compound  symmetry  case  method  remark  result  lab value
cubic Co2FeGa  Fm-3m  +2.4% equibiaxial strain in (001), other strain components zero  HSE06  -  total magnetic moment per atom 1.62 μB/atom  unstrained Co2FeGa (Fm-3m): saturation moment per atom = 1.29 μB (at 4.2 or 5 K)
orthorhombic Au2Se3Ti  Imm2  -  MS2  -  theoretical direct band gap 0.354 eV  -
monoclinic O8Sc3Y  Cm  (010) plane strained biaxially by -1.6%  SevenNet-l3i5 (machine-learned potential)  -  V/N 11.3 Å^3/atom  -
rhombohedral HTaTe2  R3m  -  MS-PBEl  doubtful  hole conductivity effective mass (directional harmonic mean) 0.401 mₑ  -